tetragonal CsHgCoF6 [I-4m2], bands: r2scan
functional: r²SCAN
frontier d-electron bandwidth W: 3.13 eV
t_max (frontier d bands): 0.158 eV
energy spread of the frontier d-orbital levels: 2.64 eV

tetragonal Rb2NaNiF6 [I4/mmm], bands: r2scan
functional: r²SCAN
frontier d-electron bandwidth W: 2.45 eV
t_max (frontier d bands): 0.029 eV
energy spread of the frontier d-orbital levels: 2.24 eV

double perovskite Dy2CoTiO6, bands: r2scan
functional: r²SCAN
frontier d-electron bandwidth W: 2.51 eV
t_max (frontier d bands): 0.092 eV
energy spread of the frontier d-orbital levels: 1.91 eV

Li7CuF9 [P1], bands: r2scan
functional: r²SCAN
frontier d-electron bandwidth W: 0.07 eV
t_max (frontier d bands): 0.008 eV
energy spread of the frontier d-orbital levels: 0.00 eV

cubic VCl2 [Fd-3m]
functional: PBEsol
frontier d-electron bandwidth W: 1.55 eV
t_max (frontier d bands): 0.242 eV
dimension of the network formed by the dominant hoppings t_ij: 3
energy spread of the frontier d-orbital levels: 0.04 eV

hexagonal CsMnBr3 [P63/mmc], bands: r2scan
functional: r²SCAN
frontier d-electron bandwidth W: 2.59 eV
t_max (frontier d bands): 0.268 eV
energy spread of the frontier d-orbital levels: 1.61 eV